r2SCAN run on tetragonal Ca10CuAg (I4/mmm) finished: formation enthalpy = -0.04 eV atom⁻¹
rVV10 run on W2Mo2Se5Te3 (P3m1) finished: harmonic average of the effective mass of holes over crystal directions = 1.110 m₀
PET-OMat-S (machine-learned potential) run on V4Cr (I4/m) finished: formation enthalpy = -0.03 eV atom⁻¹
r2SCAN run on V3Ag (Cmmm), on the lattice of Mo3Ag finished: average DOS within approximately ±0.2 eV of the Fermi level = 1.147 states/eV per atom, mean Fermi speed = 2.539 10⁵ m/s
rev-vdW-DF2 run on orthorhombic Sr2AuSi (Amm2) finished: atomic volume = 28.9 Å^3/atom
r2SCANh run on trigonal GaAl2NP2 (P3m1) finished: computed bandgap = 1.02 eV
HSE06 run on tetragonal Ga4NAs2Sb (I-4) finished: electron band mass = 0.05 m₀
PET-OMAD-S (machine-learned potential) run on orthorhombic V2W2CN3 (Pmm2) finished: atomic volume = 9.4 Å^3/atom